{"compound": "an extra Ar atom in amorphous Ta2N", "system": "in one cell, at the highest saddle of the easiest endless path, with nearby atoms Ta 2.42, Ta 2.44, Ta 2.51, N 2.58, N 2.59, N 2.61, Ta 2.72, Ta 3.01, Ta 3.01 Å away, without zero-point energy", "method": "RPBE on rescaled r2SCAN geometries", "remark": "not checked against measurements; for H in metallic glasses such barriers are mostly above the measured ones; a learned potential made the glass", "Q_perm per atom, from Ar gas [eV]": 8.89}
{"compound": "t-HfO2:Ho (P42/nmc) with 12.5% Ho on the cation sublattice and 3.12% charge-compensating V_O on the O sublattice", "system": "stress-free, one quasi-random Hf28Ho4O62 cell", "method": "DFT-LDA", "remark": "not checked against measurements; the tetragonal cell is distorted, and is tetragonal only on average", "shortest pseudocubic lattice parameter [Å]": 5.053, "median of the three pseudocubic lattice parameters [Å]": 5.055, "longest pseudocubic axis [Å]": 5.070}
{"compound": "Ge(100)-(2×1), with one H on each dimer atom", "system": "band of the rock of CH3 bonded to C (mixed with the skeletal bend at N bonded to two C and Hf; skeletal bend at Hf bonded to Ge and three N; the 3rd highest in wavenumber of 3 such; 2 modes per cell) at the reacting site after the step Ge-H* + Hf(NEtMe)4 → Ge-Hf(NEtMe)3* + HNEtMe, 1.3 nm² cell", "method": "DFT (PBEsol)", "remark": "not checked against measurements; the product may have lower forms; rough, from few k-points", "per-cell infrared absorption intensity summed over x and y in the surface plane [km/mol]": 41}
{"compound": "MgAl2O4", "space_group": "Fd-3m", "system": "spinel structure, in tension along [111], other stresses relaxed", "method": "HSE06 on r2SCAN geometries", "remark": "on a coarse k-mesh that may miss the band edges", "Eg at the highest stress reached with r2SCAN [eV]": 4.79}
{"compound": "In-Ga-O in the amorphous phase (In:Ga at. ratio 1:5)", "system": "O atom (neighbours Ga at 1.86 Å (which has 5 O), Ga at 1.89 Å (5 O), In at 2.11 Å (6 O)), defect-free, quenched sample 4", "method": "r2SCAN ΔSCF", "remark": "not checked against measurements; a learned potential made the glass", "O 1s binding energy relative to the average for oxygen in the defect-free film [eV]": -0.55}
{"compound": "O vacancy plus S close to the interface between amorphous SiO2 and a MoS2 monolayer", "system": "1.8 Å into the amorphous SiO2 from interface 1", "method": "HISS", "remark": "one site in one model; shallow levels aren't counted", "equilibrium defect charge for any Fermi-level position within the band gap of monolayer MoS2 [e]": 0.00}
{"compound": "interstitial O near the interface of HfO2 on GaN(0001)", "system": "0.3 Å into the GaN from interface 1, the Ga face, (0001), of GaN against HfO2, bonded to 1 Ga + 1 N at charge 0, bonded to 1 Ga + 2 Hf at charge -2", "method": "HSE06 hybrid DFT", "remark": "one site in one model; the defect moves or rebonds away from this site; its depth differs with its charge; this method missed its lab check", "effective U for charge state -1 [eV]": -1.34}
{"compound": "aminated monoclinic HfO2(001) with 3.8 × 10¹⁴ cm⁻² bridging NH2 and 3.8 × 10¹⁴ cm⁻² bridging OH", "system": "surface Hf atom (bonded to 5 O and N, and to F of the adsorbate; 1.1 Å below the adsorbate-free surface's top heavy atom) beside reacted XeF2 (split into Xe (with no bond to the surface) and 2 × F (on Hf)), coverage 0.95 per nm²", "method": "r2SCAN ΔSCF on r2SCAN+rVV10 geometries", "remark": "its lab check passed, but had no case like this; the surface is metastable, as it has a lower form; other products may be lower; less sure for a transition metal in a compound", "Hf 4f7/2 BE shift from the substrate signal [eV]": -0.17, "Hf 4f7/2 initial-state shift vs. the substrate line [eV]": -0.42, "ΔBE_final(Hf 4f7/2) vs. substrate peak [eV]": 0.25}
{"compound": "CH3OH adsorbed on Ru(10-15) precovered with 1.2 dmbd per nm²", "system": "1.69 nm² cell, dmbd: 2,3-dimethylbutadiene", "method": "RPBE//rev-vdW-DF2", "remark": "the same calculation in rev-vdW-DF2 missed its lab check on clean surfaces; the clean surface's cell may differ in width", "coverage-induced change in adsorption energy from the clean surface (positive if weaker) [eV]": 0.10}
{"compound": "AlF3 surface species on a Ni2Al3(10-11) slab with aluminum termination", "method": "optB88-vdW//rev-vdW-DF2", "remark": "the same calculation in rev-vdW-DF2 missed its lab check", "binding energy to the surface (negative if bound) [eV]": -2.69, "formation energy w.r.t. Al(s) + HF(g) + H2(g) [eV]": -6.75}
{"compound": "wurtzite gallium mononitride", "space_group": "P63mc, No. 186", "system": "B_Ga center", "method": "HSE06 hybrid DFT", "zero-phonon line for electron capture in charge state +1 [eV]": 3.05, "Franck-Condon shift dFC for capture of an electron by a center of charge +1 [eV]": 1.24, "mean energy of the phonons coupled to electron capture by a center of charge +1 [meV]": 44, "lower bound to the Huang-Rhys S factor for electron capture at a centre in charge state +1": 28.3, "classical energy barrier to non-radiative electron capture by the defect in charge state +1 [eV]": 0.66, "photoluminescence peak energy for radiative recombination of a conduction-band electron with the defect in charge state +1 [eV]": 1.81}
{"compound": "baddeleyite (zirconium oxide)", "system": "Ge_Zr–Ti_Zr center, in its lowest form at each charge", "method": "HSE06 hybrid DFT", "remark": "the pair may not be bound; the supercell may bias an open shell's anisotropy; not checked against measurements", "algebraically smallest eigenvalue of Pij, the elastic dipole tensor, in the -3 charge state with EF at the valence-band edge (positive if the crystal expands) [eV]": 4.0, "intermediate principal value of the elastic dipole tensor (positive = expansive) for charge state -3, Fermi level at the VBM [eV]": 4.9, "highest elastic dipole principal value for the defect with charge -3, Fermi level at the top of the valence band (expansion positive) [eV]": 19.2}